DFT results

Calculations on Zn₆Se₅Te (space group R3, #146) with Stillinger-Weber (force field) yield a bulk elastic modulus of 70 GPa.
When Fe (Im-3m) is measured, the bulk modulus is 160 GPa (bcc). With r2SCAN meta-GGA, we obtain for bcc Fe (space group Im-3m) (started as bcc) a bulk elastic modulus of 178 GPa.
With PET-OMat-S (machine-learned potential), we obtain for SnPdSb₂ (space group R3m, #160) a bulk elastic modulus of 50 GPa.
Calculations on fluorite-type NiSi₂ with DFT (PBEsol) yield a bulk elastic modulus of 158 GPa.
With MACE-MPA-0 (machine-learned potential), we obtain for Cu₂TiCo (space group Pmmm, #47) a bulk elastic modulus of 133 GPa.
Calculations on AlTlPAs (space group Pmm2, #25) with r2SCAN meta-GGA yield a bulk elastic modulus of 66 GPa.
Calculations on Hf₃Ge₃N₈ (space group R3̄m, #166) with MACE-MPA-0 (machine-learned potential) yield a bulk elastic modulus of 211 GPa.
With SevenNet-0 (machine-learned potential), we obtain for CdMgB₄C₄ (space group P2/m, #10) a bulk elastic modulus of 149 GPa.
Measurements on ZnCl2 (low-pressure phase) find a bulk modulus of 15.1 GPa. Calculations on ZnCl₂ (space group R3̄m, #166) with vdW-DF-C09 yield a bulk elastic modulus of 34 GPa.
Calculations on ZrHf3O8 (space group Cm) with SevenNet-l3i5 (machine-learned potential) yield a bulk elastic modulus of 164 GPa.
With r2SCAN meta-GGA, we obtain for Au₇Pt (space group Fm3̄m, #225) a bulk elastic modulus of 167 GPa.
With DFT (PBE), we obtain for ScLiF₄ (space group R3̄m, #166) a bulk elastic modulus of 63 GPa.
With SevenNet-0 (machine-learned potential), we obtain for Ni₃RuSi₂ (space group P3̄m1, #164) a bulk elastic modulus of 217 GPa.
Calculations on Li2SbVO6 (space group R-3) with vdW-DF-C09 yield a bulk elastic modulus of 154 GPa.
Calculations on SiGe (space group Cm) with PET-OMAD-S (machine-learned potential) yield a bulk elastic modulus of 76 GPa.
With DFT (PBE), we obtain for Li2PbMgP2O8 (space group P-3) a bulk elastic modulus of 90 GPa.
Measurements on RuO2 (Pa-3) find a bulk modulus of 399 GPa (cubic Pa-3). With MACE-MPA-0 (machine-learned potential), we obtain for modified-fluorite RuO₂ a bulk elastic modulus of 285 GPa.
Calculations on ZnSiCl₆ (space group R3̄, #148) with DFT (PBE) yield a bulk elastic modulus of 31 GPa.
Calculations on TaAs (space group P6₃/mmc, #194) with PET-OMat-S (machine-learned potential) yield a bulk elastic modulus of 166 GPa.
With PET-MAD-S 1.6 (machine-learned potential), we obtain for Sb₄GaVS₁₀ (space group Cm, #8) a bulk elastic modulus of 25 GPa.
With r2SCAN meta-GGA, we obtain for Al₈Pd₄Th (space group I4/mmm, #139) (in the ThCu₄Al₈ lattice) a bulk elastic modulus of 177 GPa.
Calculations on Zn₂HgMgO₄ (space group P3m1, #156) with DFT (PBE) yield a bulk elastic modulus of 108 GPa.
With DFT (PBE), we obtain for Pd₃Sc (space group Pm3̄m, #221) (in the LaPd₃ lattice) a bulk elastic modulus of 58 GPa.
Calculations on YHg (space group Pm3̄m, #221) with MACE-MPA-0 (machine-learned potential) yield a bulk elastic modulus of 63 GPa.